monoclinic HfO2(-111) with hydroxyl coverages of 2.3 OH/nm² (terminal) and 2.3 OH/nm² (bridging), reaction O-AlMeCl* + H2O → O-AlCl(OH)* + CH4 (co-reactant's ligand exchange; following O-H* + AlMe2Cl → O-AlMeCl* + CH4; the grafted Al is bonded to one O and one OH of the surface), 1.31 nm² simulation cell by r2SCAN+rVV10 -> d(H–C) at the TS (bond formed) 1.44 Å, d(Al–O) at the TS (bond formed) 1.92 Å, transition-state interatomic distance of the O–H bond broken in the reaction 1.20 Å, transition-state interatomic distance of the Al–C bond broken in the reaction 2.13 Å, lower bound on ν‡ (imaginary mode, absolute value) 1097 cm^-1
hydroxylated β-Ga2O3(010), with 5.8 terminal OH and 5.8 bridging OH per nm², reaction O-H* + GaMe2(OiPr) → O-GaMe(OiPr)* + CH4 (first ligand exchange), 1.37 nm² cell by r2SCAN+rVV10 (remark: other bonds change too) -> d(H–C) at the TS (bond formed) 1.42 Å, d(Ga–O) at the TS (bond formed) 2.69 Å, transition-state interatomic distance of the O–H bond broken in the reaction 1.25 Å, transition-state interatomic distance of the Ga–C bond broken in the reaction 2.12 Å, lower bound on ν‡ (imaginary mode, absolute value) 1121 cm^-1
a-InGaZnO4 slab with a surface OH concentration of 6.9 per nm², reaction O-H* + InMe2(dmp) → O-InMe(dmp)* + CH4 (first ligand exchange; dmp = 3-dimethylaminopropyl), computational cell spanning 1.16 nm^2 by r2SCAN+rVV10 (remark: one patch of a glass that a learned potential made) -> TS bond length of the new H-C bond 1.44 Å, TS bond length of the new In-O bond 2.93 Å, saddle-point distance R(O···H) of the bond broken in the reaction 1.20 Å, saddle-point distance R(In···C) of the bond broken in the reaction 2.45 Å, imaginary wavenumber of the transition state (lower limit) 989 cm^-1
α-cristobalite SiO2(101) with 4.9 single silanols per nm², reaction Zn-O-H* + AlMe3 → Zn-O-AlMe2* + CH4 (next cycle's ligand exchange; following O-H* + ZnMe2 → O-ZnMe* + CH4 and then O-ZnMe* + H2O → O-Zn(OH)* + CH4; the grafted Zn is bonded to one O and one OH of the surface), 1.63 nm² cell by r2SCAN+rVV10 -> TS bond length of the new H-C bond 1.50 Å, TS bond length of the new Al-O bond 1.84 Å, saddle-point distance R(O···H) of the bond broken in the reaction 1.18 Å, saddle-point distance R(Al···C) of the bond broken in the reaction 2.12 Å, imaginary wavenumber of the transition state (lower limit) 1111 cm^-1
hydroxylated monoclinic ZrO2(-111), with 2.3 terminal OH, 2.3 bridging OH and 2.3 H2O per nm², reaction O-H* + ZnEt2 → O-ZnEt* + C2H6 (first ligand exchange), 1.33 nm² cell by r2SCAN+rVV10 (remark: other bonds change too) -> d(H–C) at the TS (bond formed) 1.45 Å, d(Zn–O) at the TS (bond formed) 2.05 Å, transition-state interatomic distance of the O–H bond broken in the reaction 1.21 Å, transition-state interatomic distance of the Zn–C bond broken in the reaction 2.13 Å, lower bound on ν‡ (imaginary mode, absolute value) 989 cm^-1